Simulation summary

According to scalar-relativistic r2SCAN, an isolated pair of neutral S and Hf atoms (lowest electronic state found, spin-unrestricted) has a S² expectation value at an internuclear distance of 0.6 Å of 0.00, a S² expectation value at an internuclear distance of 0.7 Å of 0.00, a S² expectation value at an internuclear distance of 0.8 Å of 0.00, a S² expectation value at an internuclear distance of 0.9 Å of 2.01, a S² expectation value at an internuclear distance of 1 Å of 2.00 and a S² expectation value at an internuclear distance of 1.1 Å of 1.01.

At the scalar-relativistic r2SCAN level, the isolated neutral Ne–Te diatomic system (most stable electronic state found within the spin-unrestricted approach) shows a S² expectation value at an internuclear distance of 0.5 Å of 0.00, a S² expectation value at an internuclear distance of 0.6 Å of 0.00, a S² expectation value at an internuclear distance of 0.7 Å of 0.00, a S² expectation value at an internuclear distance of 0.8 Å of 0.00, a S² expectation value at an internuclear distance of 0.9 Å of 0.00 and a S² expectation value at an internuclear distance of 1 Å of 0.00.

According to scalar-relativistic r2SCAN, the isolated neutral Mg–Rh diatomic system (most stable electronic state found within the spin-unrestricted approach) has a S² expectation value at an internuclear distance of 1.8 Å of 0.77, a S² expectation value at an internuclear distance of 2 Å of 0.82 and a S² expectation value at an internuclear distance of 2.2 Å of 0.97.

At the scalar-relativistic r2SCAN level, the isolated neutral Li–Mn diatomic system (most stable electronic state found within the spin-unrestricted approach) shows a S² expectation value at an internuclear distance of 0.7 Å of 1.00, a S² expectation value at an internuclear distance of 0.8 Å of 1.00, a S² expectation value at an internuclear distance of 0.9 Å of 1.00, a S² expectation value at an internuclear distance of 1 Å of 2.08, a S² expectation value at an internuclear distance of 1.1 Å of 2.21 and a S² expectation value at an internuclear distance of 1.2 Å of 2.43.

At the scalar-relativistic r2SCAN level, the isolated neutral Ne–Ni diatomic system (most stable electronic state found within the spin-unrestricted approach) shows a S² expectation value at an internuclear distance of 0.45 Å of 0.00, a S² expectation value at an internuclear distance of 0.5 Å of 0.00, a S² expectation value at an internuclear distance of 0.6 Å of 0.00, a S² expectation value at an internuclear distance of 0.7 Å of 0.00, a S² expectation value at an internuclear distance of 0.8 Å of 0.00 and a S² expectation value at an internuclear distance of 0.9 Å of 0.00.

According to scalar-relativistic r2SCAN, an isolated pair of neutral H and Mo atoms (lowest electronic state found, spin-unrestricted) has a S² expectation value at an internuclear distance of 1.2 Å of 8.76, a S² expectation value at an internuclear distance of 1.3 Å of 8.76 and a S² expectation value at an internuclear distance of 1.4 Å of 8.76.

According to scalar-relativistic r2SCAN, the isolated neutral P–Lu diatomic system (most stable electronic state found within the spin-unrestricted approach) has a S² expectation value at an internuclear distance of 0.6 Å of 2.01, a S² expectation value at an internuclear distance of 0.7 Å of 2.01, a S² expectation value at an internuclear distance of 0.8 Å of 2.01, a S² expectation value at an internuclear distance of 0.9 Å of 2.01, a S² expectation value at an internuclear distance of 1 Å of 2.01 and a S² expectation value at an internuclear distance of 1.1 Å of 2.01.

According to scalar-relativistic r2SCAN, an isolated pair of neutral I and Bi atoms (lowest electronic state found, spin-unrestricted) has a S² expectation value at an internuclear distance of 0.4 Å of 2.01, a S² expectation value at an internuclear distance of 0.45 Å of 2.01, a S² expectation value at an internuclear distance of 0.5 Å of 2.00, a S² expectation value at an internuclear distance of 0.6 Å of 1.01, a S² expectation value at an internuclear distance of 0.7 Å of 2.00 and a S² expectation value at an internuclear distance of 0.8 Å of 6.03.

At the scalar-relativistic r2SCAN level, the isolated neutral N–Hg diatomic system (most stable electronic state found within the spin-unrestricted approach) shows a S² expectation value at an internuclear distance of 0.5 Å of 0.76, a S² expectation value at an internuclear distance of 0.6 Å of 0.76, a S² expectation value at an internuclear distance of 0.7 Å of 0.76, a S² expectation value at an internuclear distance of 0.8 Å of 0.75, a S² expectation value at an internuclear distance of 0.9 Å of 0.75 and a S² expectation value at an internuclear distance of 1 Å of 0.75.

At the scalar-relativistic r2SCAN level, an isolated pair of neutral Tc and Pd atoms (lowest electronic state found, spin-unrestricted) shows a S² expectation value at an internuclear distance of 0.7 Å of 3.84, a S² expectation value at an internuclear distance of 0.8 Å of 3.80, a S² expectation value at an internuclear distance of 0.9 Å of 3.80, a S² expectation value at an internuclear distance of 1 Å of 3.79, a S² expectation value at an internuclear distance of 1.1 Å of 0.75 and a S² expectation value at an internuclear distance of 1.2 Å of 0.75.

According to scalar-relativistic r2SCAN, the isolated neutral Mg–Pt diatomic system (most stable electronic state found within the spin-unrestricted approach) has a S² expectation value at an internuclear distance of 2 Å of 0.00 and a S² expectation value at an internuclear distance of 2.2 Å of 0.30.

According to scalar-relativistic r2SCAN, the isolated neutral Ne–Y diatomic system (most stable electronic state found within the spin-unrestricted approach) has a S² expectation value at an internuclear distance of 0.5 Å of 0.76, a S² expectation value at an internuclear distance of 0.6 Å of 0.76, a S² expectation value at an internuclear distance of 0.7 Å of 3.75, a S² expectation value at an internuclear distance of 0.8 Å of 3.75, a S² expectation value at an internuclear distance of 0.9 Å of 3.75 and a S² expectation value at an internuclear distance of 1 Å of 0.82.